YGe [Pnma], (100) surface, 7.9 Å film
functional: optB86b-vdW
density of states within about 0.2 eV of the Fermi level: 0.777 states/eV per atom

Ni2As [#225], (111) facet, film 15.6 angstroms in thickness
functional: r2SCAN+rVV10
density of states within about 0.2 eV of the Fermi level: 0.802 states/eV per atom

Ag5Cu4 [P31m], (10-10) surface, 12.4 Å film
functional: DFT-HSE06
density of states within about 0.2 eV of the Fermi level: 0.235 states/eV per atom

TiGe2, (0001) film, about 11 Å thick, with V for the outermost Ti
functional: DFT-r2SCAN
density of states within about 0.2 eV of the Fermi level: 0.588 states/eV per atom
spin polarisation near the Fermi level: 15.56 %
largest spin moment on one atom: 2.100 μB